Simulation summary

crystal & symmetry & case & functional & remark & result & measured \\
\hline
monoclinic Y$_2$(CN$_2$)$_3$ & C2/m, #12 & - & r²SCAN & - & net spin moment 0.0 μB/atom & - \\
monoclinic SrCaMgWO$_6$ & Pc, #7 & - & r²SCAN & - & cell volume per atom 12 Å³ per atom & - \\
triclinic La$_8$YSc$_7$O$_{24}$ & P$\bar{1}$, #2 & - & HSE & - & density 5.84 g/cc; E$_{hull}$ (compound itself excluded from the hull) 12 meV/atom & - \\
monoclinic LiCu$_7$Ge$_8$O$_8$N$_8$ & Cm, #8 & - & r2SCANh & - & cell volume per atom 13 Å³ per atom & - \\
rhombohedral Zn$_4$Se$_3$S & R3m, #160 & Mn$_\text{i}$ defect & the study of a defect (r2SCAN, against HSE06's band edges) & - & defect formation energy at mid-gap under the most favorable growth conditions 1.57 eV; formation energy of the interstitial with the Fermi level at midgap, referenced to the pure element 1.26 eV & - \\
orthorhombic YRhCd$_2$ & Cmcm, #63 & - & r²SCAN & - & bulk modulus 88 GPa & - \\
cubic Sc$_3$Al$_5$O$_{12}$ & Ia$\bar{3}$d, #230 & - & DFT-LDA & - & density 3.99 g/cc; E$_{hull}$ (compound itself excluded from the hull) 45 meV/atom & - \\
Tl2SiSe3 & P-1 & - & G0W0 with spin-orbit coupling & - & calculated band gap 2.5 eV & Tl2SiSe3 (phase not stated): band gap 2.1 eV \\
tetragonal Cs$_2$Rb$_4$O & I4/mmm, #139 & (105) facet & r²SCAN & - & specific surface energy 0.1 J/m^2 & - \\
Hg2BeTe3 & Cmc21 & interstitial C & r2SCAN+rVV10 & with the framework broken & E$_{bind}$ (single C interstitial) -4.26 eV & - \\
triclinic LiMnO(AsO$_4$) & P$\bar{1}$, #2 & (110) facet & HSE06, as a correction to r2SCAN+U+rVV10 & about 0.6 eV more on a face of like energy & ionization energy (HSE06) 8.48 eV; electron affinity χ of the lowest-energy surface calculated with HSE06 5.67 eV & - \\
tetragonal MgCd$_2$ZnTe$_4$ & I$\bar{4}$, #82 & - & HSE & - & calculated minimum direct energy gap 2.05 eV; calculated SOC-corrected band gap 1.75 eV; density 5.13 g/cc; E$_{hull}$ (compound itself excluded from the hull) 6 meV/atom & - \\
orthorhombic TiCu$_2$ & Cmcm, #63 & (100) facet & r²SCAN & - & specific surface energy 2.3 J/m^2 & - \\
KPaO3 & Pm-3m & - & r²SCAN & - & cell volume per atom 17 Å³ per atom & - \\
defect stannite ZnGa$_2$Se$_4$ & - & (101) facet & r²SCAN & - & specific surface energy 0.5 J/m^2 & - \\
ZrCuSiAs-type LaMnAsO & - & - & r²SCAN & - & density 6.15 g/cc; E$_{hull}$ (compound itself excluded from the hull) -174 meV/atom; atomisation energy per atom 5.42 eV per atom & - \\
monoclinic Mo$_3$I$_8$ & P2$_1$/c, #14 & (11$\bar{1}$) facet & r2SCAN+rVV10 & - & specific surface energy 0.2 J/m^2 & - \\
MgBeSe2 & I-42d & - & HSE & - & calculated minimum direct energy gap 3.65 eV; calculated SOC-corrected band gap 3.52 eV; density 3.72 g/cc; E$_{hull}$ (compound itself excluded from the hull) 45 meV/atom & - \\
monoclinic Al$_2$Sn$_2$O$_7$ & C2/c, #15 & - & r²SCAN & - & self-trapped hole level depth 2.10 eV; E$_{ST}$ (hole) 0.829 eV & - \\
orthorhombic La$_3$PtSi$_3$ & Imm2, #44 & - & r²SCAN & - & density 6.74 g/cc; E$_{hull}$ (compound itself excluded from the hull) 37 meV/atom; atomisation energy per atom 5.47 eV per atom; density of states at the Fermi energy 0.58 per eV per atom & - \\
BiTaO4 & P-1 & interstitial S & the study of a defect (r2SCAN, against HSE06's band edges) & - & defect formation energy at mid-gap under the most favorable growth conditions 3.11 eV; formation energy of the interstitial with the Fermi level at midgap, referenced to the pure element 2.88 eV & - \\
orthorhombic Rb$_3$GaSb$_2$ & Ibam, #72 & (121) facet & r2SCAN+rVV10 & perhaps lowered by a distortion & specific surface energy 0.3 J/m^2 & - \\
LaSeS & P21/c & - & r2SCAN+rVV10 & - & elongation of the equilibrium morphology 1.04; equilibrium morphology flatness 1.14; dominant facet family's share of the equilibrium crystal shape (ECS) area 32 %; weighted surface energy of the Wulff shape 0.75 J/m^2; energy of formation of a 5 nm nanocrystal -1.983 eV per atom; sphericity Ψ of the equilibrium particle shape 0.93 & - \\
hexagonal Ga$_2$S$_3$ & P6$_1$, #169 & Ni$_\text{Ga}$ defect & the study of a defect (r2SCAN, against HSE06's band edges) & - & defect formation energy at mid-gap under the most favorable growth conditions 0.60 eV & - \\